Computed values

With ωB97M-V//r²SCAN+rVV10, we obtain for the reaction Sc* + 3 F* + 2 CH3CN(g) → Sc vacancy + ScF3(CH3CN)2(g) at a top Sc atom (originally bonded to 5 F) on ScF3(100) at its fivefold site (1.62 nm² cell) (remark: not checked against measurements; includes a rearrangement of the surface; the vacancy's form may be peculiar to r2SCAN+rVV10) an overall reaction energy per atom removed of 3.53 eV. Calculations on the reaction Ni* + 3 PF3(g) → Ni(PF3)3(g) at the added Ni atom (originally bonded to 3 Ni) on Ni(111) slab with an adatom (surface unit cell of 1.30 nm²) with r²SCAN+rVV10 (remark: not checked against measurements) yield an overall reaction energy per atom removed of -2.05 eV. With RPBE//r²SCAN+rVV10, we obtain for the etch reaction LaCl3(s) + 2 THF(g) → LaCl3(THF)2(g) of LaCl3 (bulk) (P63/m) (remark: only r2SCAN+rVV10 has a lab check's verdict) an overall reaction energy per atom removed of 0.08 eV. With HSE06-D3(BJ)//r²SCAN+rVV10, we obtain for the reaction Cr* + 3 F* + 2 HNMe2(g) → Cr vacancy + CrF(NMe2)2(g) + 2 HF(g) at a top Cr atom (originally bonded to 5 F) on CrF3(01-12), fivefold site (surface unit cell of 1.27 nm²) (remark: r2SCAN+rVV10 missed its lab check on which materials etch; includes a rearrangement of the surface) an overall reaction energy per atom removed of 6.71 eV. With HSE06-D3(BJ)//r²SCAN+rVV10, we obtain for the reaction Al* + 3 F* + 3 iPrOH(g) → Al vacancy + Al(OiPr)3(g) + 3 HF(g) at a top Al atom (originally bonded to 6 F) on α-AlF3(01-12) at the hexacoordinated surface site (surface unit cell of 1.92 nm²) (remark: r2SCAN+rVV10 missed its lab check on which materials etch) an overall reaction energy per atom removed of 6.69 eV. Calculations on the etch reaction MnCl2(s) + NMe3(g) → MnCl2(NMe3)(g) of MnCl2 (bulk) (R-3m) with ωB97M-V//r²SCAN+rVV10 (remark: only r2SCAN+rVV10 has a lab check's verdict) yield an overall reaction energy per atom removed of 1.22 eV. Calculations on the reaction Pb* + 2 F* + NH3(g) → Pb vacancy + PbF2(NH3)(g) at a top Pb atom (originally bonded to 7 F) on β-PbF2(111) (1.35 nm² cell) with ωB97M-V//r²SCAN+rVV10 (remark: not checked against measurements; the vacancy's form may be peculiar to r2SCAN+rVV10) yield an overall reaction energy per atom removed of 1.97 eV. With rev-vdW-DF2//r²SCAN+rVV10, we obtain for the reaction Ti* + 4 F* + 3 SiI4(g) → Ti vacancy + TiFI3(g) + 3 SiFI3(g) at a top Ti atom (originally bonded to 4 O and 2 F) on fluorinated anatase TiO2(101), with 10.3 F per nm² (1.16 nm² cell) (remark: r2SCAN+rVV10 missed its lab check on which materials etch) an overall reaction energy per atom removed of 2.31 eV. With r²SCAN+rVV10, we obtain for the etch reaction AgCl(s) + Hhfac(g) → Ag(hfac)(g) + HCl(g) of bulk AgCl (Fm-3m) an overall reaction energy per atom removed of 2.82 eV. Calculations on the etch reaction FeCl2(s) + en(g) → FeCl2(en)(g) (en = ethylenediamine) of FeCl2 (bulk) (C2/m) with HSE06-D3(BJ)//r²SCAN+rVV10 (remark: only r2SCAN+rVV10 has a lab check's verdict) yield an overall reaction energy per atom removed of 0.19 eV. With rev-vdW-DF2//r²SCAN+rVV10, we obtain for the reaction Si* + 4 HCOOH(g) → Si vacancy holding 4 H + Si(HCOO)4(g) at a top Si atom (originally bonded to 4 O) on a-SiO2, 1.4 free OH per square nanometre (surface unit cell of 1.45 nm²) (remark: r2SCAN+rVV10 missed its lab check on which materials etch; a state may be metastable; another Si also takes a fifth neighbour, which the equation doesn't show; one patch of a glass that a learned potential made; the site is in a strained three-membered ring; the surface is metastable, as it has a lower form) an overall reaction energy per atom removed of -1.30 eV. Calculations on the etch reaction CuCl(s) + DME(g) → CuCl(DME)(g) (DME = 1,2-dimethoxyethane) of CuCl (bulk) (F-43m) with r²SCAN+rVV10 yield an overall reaction energy per atom removed of 0.95 eV. With rev-vdW-DF2//r²SCAN+rVV10, we obtain for the reaction Cd* + 2 F* + 2 H2(g) → Cd vacancy + CdH2(g) + 2 HF(g) at a top Cd atom (originally bonded to 7 F) on CdF2(111) (1.50 nm² cell) (remark: r2SCAN+rVV10 missed its lab check on which materials etch) an overall reaction energy per atom removed of 4.21 eV. Calculations on the etch reaction 1/2 Y2O3(s) + 3 HCl(g) + 2 THF(g) → YCl3(THF)2(g) + 1.5 H2O(g) of Y2O3 (bulk) (Ia-3) with ωB97M-V//r²SCAN+rVV10 (remark: only r2SCAN+rVV10 has a lab check's verdict) yield an overall reaction energy per atom removed of -1.56 eV. With ωB97M-V//r²SCAN+rVV10, we obtain for the reaction La* + 3 F* + 3 NH3(g) → La vacancy + La(NH2)3(g) + 3 HF(g) at a top La atom (originally bonded to 9 F) on (0001) surface of LaF3 (surface unit cell of 1.33 nm²) (remark: r2SCAN+rVV10 missed its lab check on which materials etch) an overall reaction energy per atom removed of 11.16 eV. With HSE06-D3(BJ)//r²SCAN+rVV10, we obtain for the reaction Hf* + 4 F* + 3 Hacac(g) → Hf vacancy + HfF(acac)3(g) + 3 HF(g) at a top Hf atom (originally bonded to 6 F) on HfF4(-111) (1.78 nm² cell) (remark: r2SCAN+rVV10 missed its lab check on which materials etch) an overall reaction energy per atom removed of 2.55 eV.